Within r2SCAN, Ca₅Pt₂Au [I4/mcm] is found to have a number of electrons per f.u. not assigned to any atom of 0.03.
MgZrZn6 [Amm2] was studied in r2SCAN, where its absorption cross section per unit volume of a small sphere in water from 400 to 700 nm equals 12 μm²/μm³ and its absorption cross section per unit volume of a small sphere in water from 700 to 1350 nm equals 4.7 μm²/μm³.
BaCuP [P63/mmc] was studied in r2SCAN, where its Cu–P nearest-neighbor distance equals 2.41 Å, its Ba–Cu nearest-neighbor distance equals 3.34 Å and its Ba–P nearest-neighbor distance equals 3.34 Å.
Within r2SCAN, Ni₄Ir₃ [I4/mmm] is found to have a plasma frequency ω_p of 5.24 eV, a Fermi velocity v_F (rms) of 3.46 ×10⁵ m/s, a resistivity–mean free path product (ρλ) of 6.87 ×10⁻¹⁶ Ω m², a min. plasma freq. of 3.25 eV, a maximum Drude plasma frequency of 5.99 eV and a resistivity scaling figure of merit ρλ for the best axis of 5.11 ×10⁻¹⁶ Ω m².
Within r2SCAN+rVV10 shifted to the HSE06 gap, PbCd3Cl8 [R-3m] is found to have a direct-transition absorption onset at α = 1 × 10⁴ cm⁻¹ of 5.00 eV, a computed energy difference ΔE (absorption onset minus band gap) of 0.97 eV, a direct-transition absorption onset at α = 10 × 10⁴ cm⁻¹ of 5.59 eV, a direct-transition absorption coefficient α(589 nm) of 0.00 per μm and a photovoltaic efficiency limit of a 0.5 μm film from direct optical transitions of 0.0 %.
Within r2SCAN, Dion–Jacobson layered perovskite RbSr₂Ta₃O₁₀ is found to have an EFG tensor eigenvalue V_zz for Rb of 2.02 ×10²¹ V/m², an EFG asymmetry parameter η at the Rb site of 0.00, an absolute value of the nuclear quadrupole coupling constant of rubidium of 6.52 MHz, a Rb NQR frequency ν_NQR (highest line) of 3.26 MHz, an EFG tensor eigenvalue V_zz for Sr of 1.99 ×10²¹ V/m² and an EFG asymmetry parameter η at the Sr site of 0.00.
Y3AgGeS7 [P63] was studied in r2SCAN, where its single-crystal elastic constant C11 equals 115 GPa, its single-crystal elastic constant C12 equals 38.2 GPa, its single-crystal elastic constant C13 equals 55.9 GPa, its single-crystal elastic constant C33 equals 80.3 GPa and its single-crystal elastic constant C44 equals 37.9 GPa.
Within r2SCAN, TaCrGaC [P6₃mc] is found to have a tantalum 5d occupation number per atom of 3.9, a centroid of the occupied Ta 5d PDOS (E_F = 0) of -3.47 eV, a chromium 3d occupation number per atom of 5.0, a centroid of the occupied Cr 3d PDOS (E_F = 0) of -2.57 eV, a gallium 4s occupation number per atom of 1.2 and a centroid of the occupied Ga 4s PDOS (E_F = 0) of -6.47 eV.
Within r2SCAN, Pd₅AlSn [P4/mmm] is found to have an average Bader charge of Pd of -0.50 e, an average Bader charge of Al of 1.76 e and an average Bader charge of Sn of 0.76 e.
Within r2SCAN+rVV10, SrCaCuTe3 [Cmcm] is found to have an average interband ε₂ between 800 and 2500 nm of 9.4.
Within HSE06, BaCu4S4 [I4/m] is found to have a computed band gap of 0.00 eV.
Within r2SCAN, Ti₆Pd₅Au [Immm] is found to have a titanium 3d occupation number per atom of 2.8, a centroid of the occupied Ti 3d PDOS (E_F = 0) of -1.75 eV, a palladium 4d occupation number per atom of 9.2, a centroid of the occupied Pd 4d PDOS (E_F = 0) of -3.79 eV, a gold 5d occupation number per atom of 9.5 and a centroid of the occupied Au 5d PDOS (E_F = 0) of -5.61 eV.